Compound & Space group & Case & Theory & Remark & Surface energy γ [J/m²] & experiment \\
\hline
Al₂Ni₈Si(114) slab & I4/mmm, no. 139 & without spin polarization & r2SCAN meta-GGA & - & 2.28 & - \\
Hf₂Sb(114) slab & I4/mmm, no. 139 & - & GGA-PBEsol & - & 1.44 & - \\
CrAlCaO₄(001) slab & P-1, no. 2 & - & r2SCAN meta-GGA & - & 1.27 & - \\
Al₂Ni₃Mg₃(001) slab & P4/mmm, no. 123 & without spin polarization & r2SCAN meta-GGA & - & 0.70 & - \\
TiLi₃NaTeSe₃(101) slab & Pnma, no. 62 & - & r2SCAN+rVV10 & - & 0.39 & - \\
ordered GeTe₀.₅Se₀.₅(0001) slab & R3m, no. 160 & - & r2SCAN meta-GGA & - & 0.04 & - \\
MoTeO₆(10-10) slab & R-3, no. 148 & - & r2SCAN meta-GGA & - & 0.78 & - \\
Ge₂₈Sb₃(41-50) slab & R3m, no. 160 & - & r2SCAN+rVV10 & perhaps lowered by a distortion & 1.17 & - \\
BaCN₂(11-26) slab & R-3m, no. 166 & - & r2SCAN+rVV10 & - & 0.33 & - \\
Al₆MgSiAs₈(001) slab & P-42m, no. 111 & - & r2SCAN meta-GGA & - & 1.01 & - \\
SrLu2Ga2OS6 & P312 & (0001) surface & r2SCAN+rVV10 & - & 0.72 & - \\
Ta₂MgO₆(111) slab & Pbcn, no. 60 & - & r2SCAN meta-GGA & - & 0.83 & - \\
HfSr₆O₈(210) slab & Fm-3m, no. 225 & - & r2SCAN meta-GGA & - & 1.06 & - \\
ScAlO3 & Pnma & (100) surface & r2SCAN meta-GGA & - & 0.66 & - \\
ThAuH & Cmcm & (021) surface & r2SCAN meta-GGA & - & 1.13 & - \\
Cu₂Ti₂GeSi(111) slab & P4/nmm, no. 129 & - & r2SCAN meta-GGA & - & 1.72 & - \\
ThB4O8 & Pnma & (100) surface & r2SCAN meta-GGA & - & 0.86 & - \\
ZrZnSi & Pnma & (013) surface & r2SCAN meta-GGA & - & 1.55 & - \\
Au₅Ba₂Cs(010) slab & Cmcm, no. 63 & - & r2SCAN meta-GGA & - & 0.06 & - \\
HgBa₂LiPSF₂(121) slab & P222₁, no. 17 & - & r2SCAN meta-GGA & may be polar & 0.54 & - \\
InPb₅Cs₆Br₁₈(-212) slab & P-1, no. 2 & - & r2SCAN meta-GGA & - & 0.16 & - \\
Ag₃As₂O₇(10-1) slab & P2₁/c, no. 14 & - & r2SCAN meta-GGA & - & 0.30 & - \\
Ti₁₀Pb₄Sr₁₁O₃₅(001) slab & P1, no. 1 & - & r2SCAN meta-GGA & - & 0.53 & - \\
Hg₃Te₂Se(010) slab & Imm2, no. 44 & - & r2SCAN+rVV10 & perhaps lowered by a distortion & 0.24 & - \\
Be₆MgN₄(01-11) slab & P-3m1, no. 164 & - & r2SCAN meta-GGA & perhaps lowered by a distortion & 0.52 & - \\
Mg3In28CrN32 & P1 & (100) surface, no spin & r2SCAN meta-GGA & may be polar & 1.36 & - \\
Rb2CdCl4 & I4/mmm & (112) surface & r2SCAN+rVV10 & - & 0.30 & - \\
Zr2VMnGe2 & P-4m2 & (111) surface & r2SCAN meta-GGA & - & 1.63 & - \\
Na(001) slab & P4₂/mnm, no. 136 & - & r2SCAN meta-GGA & - & 0.24 & Na (bcc, Im-3m): mean surface energy = 0.273 J/m² (polycrystal, ultrasonic measurement) \\
Sc₇Y₃O₁₄(011) slab & Amm2, no. 38 & - & r2SCAN meta-GGA & - & 1.53 & - \\
Pb₂As₂O₇(011) slab & Imma, no. 74 & - & r2SCAN meta-GGA & - & 0.17 & - \\
Nb6Si2O11 & C2/m & (001) surface & r2SCAN meta-GGA & - & 1.07 & - \\